Calculated properties

[r2SCAN] additional Cl atom in a-Ta75Si25, in one cell, at the highest saddle of the easiest endless path, with nearby atoms Ta 2.31, Si 2.52, Ta 2.54, Ta 2.68, Ta 2.71 Å away (remark: a learned potential made the glass): imaginary wavenumber of Cl with the host held fixed, lowest of its three modes = 140 1/cm, Cl vibrational frequency (host atoms fixed, middle of three modes) = 210 1/cm, highest of the three Cl vibrational frequencies with host atoms fixed = 356 1/cm
[r2SCAN] an extra Cl atom in amorphous Ru72B28, in one cell, at the highest saddle of the easiest endless path, with nearby atoms Ru 2.16, Ru 2.16, Ru 2.19, Ru 2.67 Å away (remark: a learned potential made the glass): imaginary wavenumber of Cl with the host held fixed, lowest of its three modes = 94 1/cm, Cl vibrational frequency (host atoms fixed, middle of three modes) = 359 1/cm, highest of the three Cl vibrational frequencies with host atoms fixed = 507 1/cm